{"compound": "monoclinic Si", "space_group": "No. 11", "system": "substitutional P dopant (site 6 of 9), 1 in 36", "method": "r2SCAN meta-GGA", "cell parameter a [Å]": 6.597, "unit-cell parameter b [Å]": 3.871, "cell parameter along the c axis [Å]": 14.69, "⟨d⟩ from the doped site to its 4 NNs [Å]": 2.348, "relative change in volume per atom [%]": -0.557}
{"compound": "monoclinic Sc2Cu2Si3", "space_group": "No. 11", "system": "neutral antisite Cu on the Sc sublattice (12-fold site), 28-atom cell", "method": "r2SCAN meta-GGA", "average displacement of first-nearest-neighbor atoms away from the defect site [Å]": -0.030, "maximum displacement of a host atom from its unrelaxed position [Å]": 0.108}
{"compound": "In4Ga4SSe7", "space_group": "Cm", "system": "neutral S-on-In antisite (site 3 of 4), 48-atom cell, from the pure elements", "method": "rVV10", "remark": "doubtful: it relaxed to a cell whose proportions differ from the given one's by over 8%", "defect formation energy [eV]": 1.9}
{"compound": "orthorhombic Mn2FeCo", "space_group": "No. 25", "method": "OFR2", "electronic density of states near the Fermi level (within about 0.4 eV) [states/eV per atom]": 1.208}